Simulation summary

a-Al2O3 (7.2 OH/nm²), surface Al atom (bonded to 5 O, and to S of the adsorbate; 2.0 Å below the adsorbate-free surface's top heavy atom) beside intact adsorbed HexSH, coverage 0.45 per nm² by r2SCAN ΔSCF on r2SCAN+rVV10 geometries (remark: its lab check passed, but had no case like this; one small patch, and a learned potential made the glass; the surface is metastable, as it has a lower form) → XPS chemical shift of Al 2p3/2 from the substrate component 0.55 eV, Al 2p3/2 initial-state shift vs. the substrate line 0.58 eV, final-state relaxation term in BE(Al 2p3/2) − BE(substrate Al 2p3/2) -0.03 eV
OH-terminated α-cristobalite SiO2(101) bearing 4.9 single Si–OH groups per square nanometer, F atom (in F4W; bonded to W; accepting an H bond from O; one of 2 alike) of the adsorbed product of the step O-H* + O-WF5* → (O)2WF4* + HF (earlier: WF6 binds at O-H and loses F as HF), coverage 0.61 per nm² by r2SCAN+rVV10 (remark: the product may have lower forms) → F–W bond length 1.87 Å, acceptor···H separation in the H bond accepted from O–H 1.97 Å, vertical position with respect to the top non-H surface atom prior to adsorption 0.9 Å
cubic yttrium sesquioxide, H(i)–Ge(Y), charge 0, on the Y site with 6 O at 2.28 Å, atom: Ge with 3 O at 1.89 to 2.00 Å, part of the defect by r2SCAN → net Bader charge on Ge in the ground state 1.32 e
Mo3Si (trimolybdenum silicide) (Pm-3n), point defect Co(Si) by r2SCAN → Co Bader charge -0.39 e, Co site moment, m(Co) 1.62 μB, trace of the relaxation volume tensor -0.1 Å3, nearest Co–Mo separation 2.72 Å
CCHCCH(O)CH2CH2CC* dissociation into CCCH2CH2CH(C)O* and CHC* on Ir(100) by optB88-vdW//rev-vdW-DF2 (remark: the same calculation in rev-vdW-DF2 missed its lab check) → intrinsic activation energy of the surface step, from the adsorbed reactant 1.45 eV
H-covered 4H-SiC(0001) with one adatom bound to each topmost Si, etch step (*C)3Si• + CF3I(g) → (*C)3SiI + CF3(g) (the dangling bond taking I from CF3I), 0.98 nm² cell by r2SCAN+rVV10 (remark: on the hexagonally stacked one of this polytype's two terraces) → ZPVE term in ΔE_r (sep. reactants → sep. products) -0.02 eV
gaseous Hf(NMe2)3(SMe), name: tris(dimethylamido)(methanethiolato)hafnium by binary-encounter-Bethe (BEB) theory on Hartree-Fock orbitals with an ωB97M-V threshold (remark: not checked against measurements) → total electron impact ionisation cross-section at 50 eV 31.9 Å², total electron impact ionisation cross-section at 70 eV 33.8 Å², total electron impact ionisation cross-section at 100 eV 32.8 Å², total electron impact ionisation cross-section at 200 eV 25.9 Å², total electron impact ionisation cross-section at 500 eV 15.2 Å², total electron impact ionisation cross-section at 1000 eV 9.18 Å²
otherwise H-covered Si(001)-2×1, reaction SiF4(g) → SiF3* + F* (dissociative adsorption) at neighbouring atoms of two dimers in one row (bare Si and bare Si), 2.36 nm² cell by RPBE//r2SCAN+rVV10 (remark: not checked against measurements) → pre-reaction adsorption energy, negative when bound 0.19 eV, E(product) − E(separated reactants) -1.69 eV
clean Ge(100)-p(2×2) with buckled dimers, surface Ge atom (bonded to 2 Ge, and to C of the adsorbate; level with the adsorbate-free surface's top heavy atom) beside reacted CH2 (inserted into a surface Ge-Ge bond), coverage 0.78 per nm² by HSE06 ΔSCF on r2SCAN+rVV10 geometries (remark: a 3p hole stands in for the 3d one; other products may be lower) → Ge 3d5/2 binding energy (referenced to the vacuum level of the adsorbate-free surface, calibrated to one measured line) 33.50 eV, XPS chemical shift of Ge 3d5/2 from the substrate component -0.32 eV
the reaction (CH3)2NNH2* → CH3N(CH2)NH2* + H* on Mo(110) precovered with 5.3 I per nm², 1.12 nm² cell by RPBE//rev-vdW-DF2 (remark: the barrier may be too high, as the path starts above the reactants' lowest state; the reactant is unbound in this method, so this means little) → intrinsic activation energy of the surface step, from the adsorbed reactant 1.39 eV
interstitial C atom close to the interface between SiO2 and 4H-SiC(11-20), 6.3 Å into the 4H-SiC from interface 2, bonded to 1 C + 2 Si at charge +2, bonded to 1 C + 3 Si at charge -2 by HSE06 (remark: one site in one model) → net spin polarization N↑ − N↓ in charge state +2 0.00 μB, closest-neighbor bond length of the C atom, to another C, charge state +2 1.257 Å, partial charge of the carbon atom from intrinsic atomic orbitals, charge state +2 -0.30 e
amorphous HfO2 with a surface OH density of 6.7 nm⁻², band of the bend of OH bonded to two Hf (mixed with the rock of CH3 bonded to Si; the lower in wavenumber of 2 such; 2 modes per cell) at the reacting site after the step O-H* + SiMe3(NMe2) → O-SiMe3* + HNMe2, 1.2 nm² cell by PBEsol (remark: such values missed their lab check in r2SCAN+rVV10; one small patch, and a learned potential made the glass; the product may have lower forms) → intensity-weighted mean harmonic frequency 771 cm⁻¹
diffusion of the interstitial Cu along the Σ7 (321)[-111] symmetric tilt grain boundary in rock-salt TiN by RPBE (remark: not checked against measurements) → segregation energy relative to the same defect in bulk TiN (negative = favourable) -5.44 eV
aqueous [Pb(C2H7NO)2(H2O)2]²⁺, pentagonal pyramidal, singlet, ligand bound by 2 alcohol OH and 2 amine N, protonated at coordinated alcohol O ×2; ligand, in any protonation state: ethanolamine by ωB97M-V/SMD//B3LYP-D4 with 12 explicit outer waters → net IAO charge on the outer-sphere waters 0.20 e
monoclinic gallium sesquioxide, Ga(i)–Mg(Ga), in its lowest form at each charge by DD-r2SCAN (remark: not checked against measurements) → (2+/0) charge transition level above the VBM 5.06 eV, shift per unit pressure of the (+2/0) defect level measured from the valence band edge, E_T − E_V 38 meV/GPa, ∂(E_CBM − ε(+2/0))/∂P 6 meV/GPa
wurtzite gallium mononitride, V(Ga)–Ca(Ga), net spin 1 μB at charge -1 and 2 μB at charge -2, in a metastable form at charge -2 by HISS (remark: one charge is never the lowest (negative U); the pair isn't bound at some charges; such values missed their lab check) → lattice relaxation energy in charge state -1, starting from the relaxed structure of charge state -2 1.08 eV, Huang–Rhys factor in charge state -1, starting from the geometry of charge state -2 36, ħω_eff, charge state q = -1, along the -1/-2 configuration coordinate 27 meV, lattice relaxation energy in charge state -2, starting from the relaxed structure of charge state -1 1.13 eV, Huang–Rhys factor in charge state -2, starting from the geometry of charge state -1 35, ħω_eff, charge state q = -2, along the -1/-2 configuration coordinate 29 meV
amorphous gallium zinc oxide with an atomic Ga:Zn ratio of 1:1, Ga atom (bonded to 5 O; 3.34 Å from the defect) at an O vacancy holding one H (charge +1; as H on metal; the missing O was bonded to 2 Ga and 1 Zn; nearest metals Ga at 1.6 Å, Ga at 2.0 Å, Zn at 2.5 Å, Zn at 3.1 Å and Zn at 3.3 Å) by r2SCAN (remark: not checked against measurements; a learned potential made the glass; without the cell's charged background, about 0.2 eV higher per unit of positive charge; with the core hole its sign may differ) → Ga 1s BE shift (initial state only) vs. mean Ga BE of the defect-free film -0.30 eV, initial-state Ga 1s core-level shift (CLS) from the same atom's binding energy in the pristine structure -0.09 eV
zinc-blende gallium monophosphide, point defect Sn(P), net spin 2 μB at charge +1 and 1 μB at charge 0 by HSE06 (remark: the spin is unsure; the carrier changes its orbital on the way; from an extrapolated curve; such barriers missed their lab check, and real ones can be far lower) → ΔE_b for hole capture, q = 0 (classical, from potential energy curves along the configuration coordinate) 0.01 eV
SiO2/GaN(1-100), Ga dangling bond (backed by three N) with added H (charge +2; 0.3 Å into the amorphous SiO2 from the interface; nearest its centre are O at 1.7 Å, Ga at 1.8 Å and N at 2.0 Å) in a stack by PBEsol on HSE06 geometries (remark: atoms' shifts narrowly missed their lab check; one small model of the interface; the passivant doesn't stay bonded at the defect; a bond of the stack has broken; the defect has rebonded away from its first site) → change in initial-state O 1s binding energy caused by the defect at one atom 4.3 Å from its centre 1.36 eV, change in initial-state O 1s binding energy caused by the defect at one atom 4.4 Å from its centre 1.06 eV, change in initial-state Ga 2p binding energy caused by the defect at one atom 4.5 Å from its centre 0.86 eV, change in initial-state Ga 2p binding energy caused by the defect at one atom 4.9 Å from its centre 0.90 eV, change in initial-state O 1s binding energy caused by the defect at one atom 5.1 Å from its centre 0.80 eV, change in initial-state Ga 2p binding energy caused by the defect at one atom 5.1 Å from its centre 0.98 eV
amorphous In-Ga oxide (In:Ga = 1:2), O atom (bonded to 1 In and 2 Ga; 3.59 Å from the defect) at interstitial H (charge -1; as a hydroxyl; nearest metals Ga at 2.3 Å, Ga at 2.4 Å, Ga at 2.6 Å, Ga at 3.0 Å and In at 3.3 Å) by r2SCAN (remark: not checked against measurements; a learned potential made the glass; metals trap two of the electrons, and in HSE06 such forms are almost never as stable as charge +1; without the cell's charged background, about 0.2 eV higher per unit of positive charge; with the core hole its sign may differ) → O 1s BE shift (initial state only) vs. mean O BE of the defect-free film 0.12 eV, initial-state O 1s core-level shift (CLS) from the same atom's binding energy in the pristine structure 0.09 eV
Sn(OH)3-OIn(OH)2(H2O) cluster (model of an In-, Ga-, Zn- or Sn-based oxide such as IGZO or ITO) undergoing Sn-O bond cleavage by HCl in aqueous solution, 3 further explicit waters, etchant at 1 mol/L, its parts already together, a path on which the metal first binds the new group by ωB97M-V/SMD//B3LYP-D4 (remark: this method missed its lab check; the metal has fewer neighbors than in many solids, so may react far more easily than its film; the metal may hold too few waters; ωB97M-V's barriers on metals are below measured ones; forms with a further bridge, which can be much lower, were left out) → overall free-energy barrier ΔG‡ (25 °C, largest climb from the reactants or any earlier minimum) 50.4 kJ/mol, log10 of the Eyring rate constant per bond (s⁻¹) at 25 °C and 1 M preassociated etchant 4.0
Nb in place of one Rh atom 0.7 Å below the stepped Rh(211) surface by rev-vdW-DF2 (remark: this method missed its lab check on pure metals) → substitutional energy of Nb at the Rh site (μ_Nb and μ_Rh from the pure solids) -1.82 eV, ΔE_seg (this site minus the equivalent site at 4.5 Å depth) -0.15 eV
the gas-phase abstraction Al(CH3CH(CH3)O)(CH3)2 + Br → Al(CH3CH(CH2)O)(CH3)2 + HBr by PBE0-D3(BJ)//ωB97X-D3(BJ) → heat of reaction ΔH at 298 K 56.7 kJ/mol
wurtzite AlN (P63mc), B on Al's site next to B on Al's site, charge -1, spin 1/2, about C1 symmetry, nucleus: Al with 4 N at 1.89 to 1.92 Å, 3.1 Å from the atom with the most spin by DD-PBE0 on HSE06 geometries (remark: this charge is never the stable one) → e²qQ/h of ²⁷Al 2.18 MHz, local spin population from Voronoi analysis 0.014 electrons
amorphous indium gallium oxide with an atomic In:Ga ratio of 2:1, O atom (bonded to 2 In and 1 Ga; 3.68 Å from the defect) at interstitial H (charge +1; as a hydroxyl; nearest metals In at 2.4 Å, In at 2.4 Å, In at 3.0 Å, Ga at 3.1 Å and Ga at 3.1 Å) by HSE06 on r2SCAN geometries (remark: such values missed their lab check; a learned potential made the glass) → ¹⁷O NMR quadrupolar coupling parameter C_Q 3.46 MHz
one Ta dopant atom occupying a lattice site in the surface plane of FM Ni(100) by rev-vdW-DF2 → Ta z-coordinate relative to the top atoms of the clean slab (positive towards vacuum) 0.15 Å, off-site relaxation distance of tantalum 0.15 Å, nearest Ta–Ni separation 2.48 Å, q_Bader(Ta) 1.07 e, change in slab magnetic moment -4.5 μB, largest shift in a host atom's position 0.03 Å
Ta2C (ditantalum carbide) (P-3m1), point defect Mg(i) by PBEsol on r2SCAN geometries (remark: not checked against measurements) → dissolution energy of Mg, referenced to bulk Mg 6.94 eV
third transition state in the aqueous oxidation of the Si-Si bond of Si(OH)3-SiH2BH3⁻ (a cluster model of boron-doped silicon) by peracetic acid, 3 further explicit waters, etchant at 1 mol/L, multistep oxidation; at this point: Si-O forms, Si-Si breaks, O-O breaks and 2 H transfers by ωB97M-V/SMD//B3LYP-D4 → Wiberg bond index of the Si–Si bond to the leaving group 0.76, IAO charge on the central Si atom 1.49 e, IAO charge on the leaving Si 0.31 e
oxygen-vacancy–nitrogen complex near the interface of an amorphous ZrO2 film on amorphous Al2O3, 0.1 Å into the amorphous Al2O3 from interface 1 by HISS (remark: one site in one model; the defect moves or rebonds away from this site; includes a wider rearrangement of the stack; an unsure charge correction; its depth differs with its charge; the same calculation in HSE06 missed its lab check) → ε(+5/+2) − E_VBM, a-ZrO2 2.53 eV
monoclinic ZrO2 (P21/c), C on O's site next to C on O's site, charge -1, spin 1/2, on the O site with 4 Zr at a mean 2.21 Å and the O site with 3 Zr at a mean 2.09 Å, about C1 symmetry, nucleus: Zr with 5 O at 2.04 to 2.51 Å and 2 C at 2.14 to 2.18 Å, 2.18 Å from the atom with the most spin by PBEsol on HSE06 geometries (remark: hardly checked against measurements for such a metal; this charge is never the stable one; much of the isotropic part may be the PAW potential's error; the isotropic part is numerically unsure by about 3 MHz; the orbital term is left out, and may be large; the isotropic part lacks core polarization) → isotropic ⁹¹Zr HFCC 7.69 MHz
a-In–Ga–Zn–O with cation ratio In:Ga:Zn = 10:1:1, O atom (bonded to 3 In; 3.37 Å from the defect) at interstitial H (charge -1; as a hydroxyl; nearest metals In at 2.4 Å, In at 2.7 Å, In at 2.8 Å, Ga at 2.9 Å and In at 3.4 Å) by LAK on r2SCAN geometries (remark: such values missed their lab check; a learned potential made the glass; the structure isn't a minimum in HSE06; it may ionize in a larger cell; metals trap two of the electrons, and in HSE06 such forms are almost never as stable as charge +1; includes a lasting rearrangement of the glass; the sign means little, as η is near 1) → ¹⁷O NMR quadrupolar coupling parameter C_Q -3.00 MHz
hydroxylated anatase TiO2(001) slab with 4.7 terminally bound OH per nm² of surface, surface Ti atom (bonded to 4 O, and to O of the adsorbate; 1.4 Å below the adsorbate-free surface's top heavy atom) beside adsorbed atomic O, coverage 0.78 per nm² by HSE06 ΔSCF on r2SCAN+rVV10 geometries (remark: the real surface's full reconstruction is left out; its calibration, in a metal, may not carry over; a bond of the surface opens; less sure for a transition metal in a compound) → Ti 2p3/2 binding energy (referenced to the vacuum level of the adsorbate-free surface, calibrated to one measured line) 463.32 eV